Calculated properties

When tetragonal CdF6Ni2 (P4_2/mnm) is calculated with HSE06, the calculated VBM–CBM gap is 5.34 eV.
We ran HSE06 on rhombohedral Cl2Y (R3m) and found that its calculated VBM–CBM gap is 0.74 eV.
We ran HSE06 on monoclinic Cl4InY (C2/c) and found that its calculated VBM–CBM gap is 4.12 eV.
We ran r2SCAN on tetragonal FeRu4V5 (P4/mmm) and found that its calculated VBM–CBM gap is 0.00 eV.
When monoclinic Br8Na2Pb3 (C2/m) is calculated with HSE06, the calculated VBM–CBM gap is 3.81 eV.
We ran HSE06 on triclinic C8H14ClN3O4 (P-1) and found that its calculated VBM–CBM gap is 4.75 eV.
We ran HSE06 on tetragonal ordered SrCu2Sn0.5Ge1.5 (P-4m2) and found that its calculated VBM–CBM gap is 0.00 eV.
We ran HSE06 on triclinic PPdS4 (P-1) and found that its calculated VBM–CBM gap is 0.00 eV.